Computed values

We ran r2SCAN+rVV10 on KNa2PuCl6 (space group No. 146) and found that its energy of formation is -2.29 eV per atom. We ran r2SCAN shifted to the HSE06 gap on K2TlNpO6 (space group No. 225) and found that its direct absorption at 589 nm is 0.00 per μm and its efficiency of an ideal solar cell 0.5 μm thick by direct absorption is 1.2 %. We ran DFT-r2SCAN on PbTc2O6 (space group No. 166) and found that its states at the Fermi level is 0.19 per eV per atom. When SrMoSbO6 (space group No. 163) is calculated with r2SCAN+U, the net moment is 0.00 μB per atom.